{"compound": "rocksalt RbBr", "system": "neutral Rb vacancy (VRb), supercell of 32 atoms, under bromine-rich conditions", "method": "optB88-vdW", "remark": "doubtful: it includes the strain energy of another functional's geometry", "energy of formation [eV]": 1.08}
{"compound": "FeCuIr4Se8", "space_group": "F-43m", "system": "neutral Fe-on-Ir antisite, 28-atom cell, from the pure elements", "method": "PBE", "remark": "not the ground state", "energy of formation [eV]": 0.26}
{"compound": "CuAl3", "space_group": "P-3m1", "system": "neutral Cu vacancy (VCu), supercell of 36 atoms, under copper-rich conditions", "method": "optB88-vdW", "remark": "doubtful: it includes the strain energy of another functional's geometry", "energy of formation [eV]": 0.48}
{"compound": "Li2SiO3", "space_group": "Cmc21", "system": "neutral Li-on-Si antisite, 48-atom cell, from the pure elements", "method": "SevenNet-0 (machine-learned potential)", "energy of formation [eV]": 7.65}
{"compound": "ordered W0.25Mo0.75Se2", "space_group": "Pmm2", "system": "neutral Se-on-Mo antisite defect (SeMo) (site 1 of 3), 24-atom cell, μi = μi(pure element)", "method": "r²SCAN+rVV10", "energy of formation [eV]": 5.49}
{"compound": "In2ScAlO6", "space_group": "P-6m2", "system": "neutral Sc vacancy (VSc), 40-atom cell, μi = μi(pure element)", "method": "MACE-MPA-0+D3(BJ) (machine-learned potential)", "energy of formation [eV]": 12.41}
{"compound": "CaMgC4", "space_group": "Cm", "system": "neutral C vacancy (VC) (site 4 of 4), 24-atom cell, μi = μi(pure element)", "method": "PET-OMat-S (machine-learned potential)", "energy of formation [eV]": 2.83}
{"compound": "anatase HfO2", "space_group": "I41/amd", "system": "neutral O vacancy, 30-atom cell, Hf-rich", "method": "rSCAN", "remark": "doubtful: it includes the strain energy of another functional's geometry", "energy of formation [eV]": 1.31}
{"compound": "MnB2", "space_group": "P6/mmm", "system": "neutral B vacancy (VB), supercell of 24 atoms, under boron-rich conditions", "method": "SevenNet-l3i5 (machine-learned potential)", "energy of formation [eV]": -0.03}
{"compound": "TiHfCN", "space_group": "R-3m", "system": "neutral C self-interstitial (C_i), 32-atom cell, μi = μi(pure element)", "method": "PBEsol", "energy of formation [eV]": 4.88}
{"compound": "ScAgSn", "space_group": "P31m", "system": "neutral Sc vacancy (VSc), 27-atom cell, μi = μi(pure element)", "method": "r²SCAN+D3(BJ)-ATM", "remark": "doubtful: it includes the strain energy of another functional's geometry", "energy of formation [eV]": 2.81}
{"compound": "MoNiP2", "space_group": "P-3m1", "system": "neutral P-on-Mo antisite, under +0.8% of biaxial strain in the (0001) plane (on the ordered crystal's own axes), 36-atom cell, from the pure elements", "method": "SevenNet-l3i5 (machine-learned potential)", "energy of formation [eV]": 1.30}
{"compound": "ordered Ge0.25Si0.75O2", "space_group": "P2/m", "system": "neutral Si vacancy (VSi) (site 2 of 2), 48-atom cell, μi = μi(pure element)", "method": "PW91", "remark": "doubtful: it includes the strain energy of another functional's geometry", "energy of formation [eV]": 13.49}
{"compound": "ordered Cd0.75Zn0.25S", "space_group": "P-42m", "system": "neutral S vacancy (VS), -0.5% biaxial (001) strain, 32-atom supercell, elemental reference states", "method": "PBEsol", "energy of formation [eV]": 2.53}
{"compound": "willemite-II Si3N4", "space_group": "I-43d", "system": "neutral Si vacancy, 28-atom cell, N-rich", "method": "MACE-MPA-0+D3(BJ) (machine-learned potential)", "energy of formation [eV]": 8.60}
{"compound": "Hf3Ge2", "space_group": "P4/mbm", "system": "neutral Ge vacancy (VGe), supercell of 40 atoms, under germanium-rich conditions", "method": "r²SCAN", "energy of formation [eV]": 3.44}